Simulation summary

Compound, System, Functional, Remark, Minimum O(molecule)–Al(surface) distance [Å], Maximum fractional increase in the molecule's Si-O bond length upon adsorption [%], net QTAIM (Bader) charge of the adsorbed species [e]
amorphous Al2O3 with 7.2 OH per nm², "methoxytrimethylsilane adsorbed, 1.11 nm² cell", r²SCAN+rVV10, one patch of a glass that a learned potential made; the slab has a lower form, 1.98, 4, 0.00